First-principles data

r2SCAN meta-GGA run on Zr3Pd3Al2Ga in Amm2, No. 38, Amm2 configuration, 33% heteroatomic pairs finished: a-axis lattice constant = 3.549 Å, b-axis length = 12.37 Å, c = 7.216 Å, mass per unit volume = 7.511 g/cm^3, average distance from each atom to its closest neighbor = 2.677 Å
HSE06 hybrid DFT run on Fe3Al in Fm-3m, No. 225, +1.5% strain along the [110] axis, no transverse cell relaxation finished: density of states within about 0.2 eV of the Fermi energy = 0.374 states/eV per atom, DOS spin polarization near EF = -36.70 %, largest atomic spin magnetic moment = 2.919 μ_B [experimental value: unstrained Fe3Al (D03, Fm-3m): ordered moment 1.46 μB (for Fe, 298 K, A site, neutron diffraction)]
DFT-LDA run on RuCoCuAl in P4mm, No. 99, [001], [110] shear strain component = +1.5% finished: density of states within about 0.2 eV of the Fermi energy = 1.241 states/eV per atom, Fermi velocity averaged over the Fermi surface = 2.504 10⁵ m/s, DOS spin polarization near EF = -35.55 %, largest atomic spin magnetic moment = 1.008 μ_B
HSE06 hybrid DFT run on BaCdBiF in P4/nmm, No. 129 finished: formation energy per atom = -1.9 eV per atom
SevenNet-l3i5 (machine-learned potential) run on Ag2Zn2F7 in C2/m, No. 12 (remark: doubtful: it relaxed to a cell whose proportions differ from the given one's by over 8%) finished: isotropic shear modulus μ (Hill approximation) = 5.78 GPa, E_VRH = 16.35 GPa, Poisson's ratio (Hill) = 0.415, aggregate compressional wave velocity VP = 3.079 km s⁻¹, transverse acoustic velocity vT in polycrystalline form = 1.172 km s⁻¹, ΘD (elastic) = 153.3 K
WC run on ScCoC2 in Amm2, No. 38 finished: density of states within about 0.2 eV of the Fermi energy = 0.392 states/eV per atom
DFT (PBEsol) run on Zn8S5Se2Te in P3m1, +0.75% biaxial strain in the (0001) plane finished: strong-absorption onset (α = 10 μm⁻¹) = 2.969 eV, reflectance at 589 nm = 24.37 %, n(589 nm) = 2.941, extinction coefficient at 589 nm = 0.147, n(193 nm) = 1.985, extinction coefficient at 193 nm = 2.203
HISS run on TiWS2Se2 in P-3m1, No. 164 finished: density of states within about 0.4 eV of the Fermi energy = 0.159 states/eV per atom
DFT (PBEsol) run on CdSe2 in Fm-3m, No. 225 finished: mean atomic volume = 24 Å^3/atom
CAM-B3LYP run on Pb2HgS2Te in Cm finished: theoretical smallest direct gap = 4.209 eV
SevenNet-0 (machine-learned potential) run on KLi2InF6 in R-3, No. 148 finished: isotropic shear modulus μ (Hill approximation) = 14.30 GPa, E_VRH = 37.49 GPa, Poisson's ratio (Hill) = 0.311, aggregate compressional wave velocity VP = 4.169 km s⁻¹, transverse acoustic velocity vT in polycrystalline form = 2.184 km s⁻¹, ΘD (elastic) = 291.1 K
TASK run on LuCr2AlO6 in R3 finished: conduction-band effective mass = 1.75 m0